Calculated properties

Calculations on Sr2Cu(010) (Pnma) (8.6 Å thin film) with r2SCAN+SOC yield an electronic DOS in a window of about ±0.2 eV centered on the Fermi energy of 0.831 states/eV per atom. Calculations on neutral antisite Ru on the Ta sublattice (RuTa) in TiTaRu6 (P4/mmm) (32-atom simulation cell) with HSE yield an electronic DOS in a window of about ±0.4 eV centered on the Fermi energy of 0.827 states/eV per atom. Calculations on MgHg2Te3 (Imm2) with GW (G₀W₀@PBE) yield a computed width of the largest electronic gap close to EF of 0.599 eV and a computed energy gap between occupied and unoccupied states of 0.599 eV. Calculations on Sr3Ca3Sn2Si (P-62c) with r²SCAN yield a computed energy band gap of 0.19 eV. With r²SCAN, we obtain for the (110) surface of NiAlS2 (I-42d) (5.5 Å film) a VBM depth below vacuum of 5.08 eV. Calculations on a Ti dopant on an Au site (TiAu) in NbAu2 (P6/mmm) (1 in every 18 substituted) with r²SCAN (remark: doubtful) yield a cell spin magnetic moment of 2.759 μB. With HSEsol, we obtain for a (010) film of V4Ni2P3 (about 10 Å thick ({10-10} on the underlying hexagonal axes), with W for the outermost V) an electronic DOS in a window of about ±0.2 eV centered on the Fermi energy of 0.367 states/eV per atom. With EAM (force field), we obtain for Ta2WCu (P4/mmm) (remark: doubtful: it relaxed to a cell whose proportions differ from the given one's by over 8%) an incompressibility of 165 GPa. With HSE06+D3(BJ), we obtain for neutral antisite Hf on the Zr sublattice (HfZr) in Hf2ZrS4Te2 (P3m1) (36-atom simulation cell, with respect to the elemental phases) (remark: doubtful: it includes the strain energy of another functional's geometry) a formation energy E_f of 0.09 eV. With HSE, we obtain for a neutral Li-on-Zn antisite in LiZn2GaO4 (I-42m) (32-atom cell) a computed width of the largest electronic gap close to EF of 3.449 eV, a computed energy gap between occupied and unoccupied states of 0.000 eV, a cell spin magnetic moment of 1 μB and a maximum local spin moment of 0.185 μB. With r²SCAN, we obtain for a (110) slab of LiCl (lithium chloride) (F-43m) (11.5 Å thin film) a VBM depth below vacuum of 7.89 eV. With HSE12, we obtain for BaSiTe3(001) (P-1) (7.9 Å thin film) a CBM depth below vacuum of 3.55 eV.